Computed values

Task: estimate the PET-OMAD-S (machine-learned potential) result for monoclinic In₂Al₂PSb₂As [C2].
Answer: atomic volume 27.5 Å3/atom

Task: estimate the DFT (r2SCAN) result for trigonal Ca₂YS₃ [P3̄m1].
Answer: atomic volume 22.2 Å3/atom

Q: What does DFT (r2SCAN) give for trigonal RbScGeCl₆ [P312] (-0.75% biaxial strain parallel to (101̄0))?
A: The atomic volume is 31.3 Å3/atom.

Task: estimate the MACE-MPA-0 (machine-learned potential) result for triclinic CdHg₃Zn₂Se₆ [P1].
Answer: atomic volume 28.2 Å3/atom

Q: What does DFT (r2SCAN) give for trigonal Sc₂O₂Se [P3̄m1] (-1% [0001] uniaxial strain)?
A: The atomic volume is 14.4 Å3/atom.

Task: estimate the SevenNet-0 (machine-learned potential) result for tetragonal TaAu₄ [I4/mmm] (remark: doubtful: it relaxed to a cell whose proportions differ from the given one's by over 8%).
Answer: atomic volume 18.2 Å3/atom

Task: estimate the HSE06+D3(BJ) result for monoclinic SnPtS₂Se₂ [C2/m] (+0.8% [001] uniaxial strain).
Answer: atomic volume 21.7 Å3/atom

Task: estimate the PET-OMAD-S (machine-learned potential) result for monoclinic Y₆P₃TeS₂ [C2/m].
Answer: atomic volume 22.4 Å3/atom

Q: What does PBEsol+D3(BJ) give for rhombohedral Mg₂Hg₃Se₃Te₂ [R3m]?
A: The atomic volume is 29.5 Å3/atom.

Task: estimate the DFT-PBEsol result for rhombohedral Mg₂Zn₃S₂Se₃ [R3m].
Answer: atomic volume 22.5 Å3/atom

Q: What does DFT (r2SCAN) give for trigonal CsKCd₂P₂ [P3̄m1]?
A: The atomic volume is 30.2 Å3/atom.

Q: What does PET-OMat-S (machine-learned potential) give for orthorhombic Co₂CuAl₃ [Cmmm]?
A: The atomic volume is 12.1 Å3/atom.

Task: estimate the MS-PBEl result for orthorhombic WRu [Pmma].
Answer: atomic volume 14.6 Å3/atom

Q: What does hybrid DFT (HSE06) give for tetragonal Mo₂RuNi [P4/mmm]?
A: The atomic volume is 13.5 Å3/atom.

Q: What does hybrid DFT (HSE06) give for orthorhombic CsKTlTaSe₄ [I222]?
A: The atomic volume is 36.0 Å3/atom.

Task: estimate the r2SCAN+rVV10 result for tetragonal AgHg₂AlTe₄ [I4̄2m] (under 3 GPa).
Answer: atomic volume 30.7 Å3/atom